According to GLLB-SC, GeSi4C5 (space group I-4) (on the lattice of SnSi4C5) has a m$_h$* (harmonic average over directions) of 0.465 m_0.

According to PBEsol, BiO$_3$Sc (space group Cc, monoclinic) (ε$_{biax}$ = -3.6% in the (100) plane, all other strains zero) has a mean nearest-neighbour distance of 2.076 angstrom, a minimum first-shell distance around O of 2.033 angstrom and a longest O–neighbour distance in the first coordination sphere of 2.361 angstrom.

According to PBE, HfWO4 (space group P4/mmm) has a DOS within ~0.2 eV of E$_F$ of 0.755 states/eV per atom.

At the PBE level, C$_4$Mo$_2$TaW (space group P$\bar{6}$m2, hexagonal) shows a DOS within ~0.2 eV of E$_F$ of 0.316 states/eV per atom.

According to r2SCAN, AgIn4 (space group P-6m2) (remark: doubtful) has a DOS within ~0.2 eV of E$_F$ of 0.325 states/eV per atom.

At the MACE-MPA-0 (machine-learned potential) level, FeNi$_6$Pt (space group Pmm2, orthorhombic) shows a V/N of 11.7 Å^3/atom.

At the SevenNet-l3i5 (machine-learned potential) level, S$_5$TaV (space group I4mm, tetragonal) shows a lowest ω$_{opt}$(Γ) (< 0 if imaginary) of -152.6 cm^-1.

At the PBEsol level, ScIn4GaN6 (space group C2/m) (-0.8% biaxial strain in the (001) plane) shows an a-axis length of 16.57 angstrom, a b of 3.195 angstrom, a cell parameter along the c axis of 5.629 angstrom, a mass density of 7.745 g/cm^3, a mean nearest-neighbour distance of 2.229 angstrom and a minimum first-shell distance around In of 2.270 angstrom.

At the r2SCAN+D3(BJ) level, Mg2ZnCl6 (space group C2/m) (+2% biaxial strain in the (001) plane) shows a calculated E$_g$ of 5.19 eV.

According to PBE, HfZr5N6 (space group P-6m2) has a V/N of 12.1 Å^3/atom.

At the PET-MAD-S 1.6 (machine-learned potential) level, AlGaSb$_2$ (space group P3m1, trigonal) (uniaxial strain ∥ [11$\bar{2}$0]: -1.5%) shows a V/N of 29.0 Å^3/atom.

According to AM05, magnesium silicon nitride (space group R3m, rhombohedral) (biaxial ε$_∥$ = -3%, (0001) plane) has an effective mass of electrons of 0.40 m_0.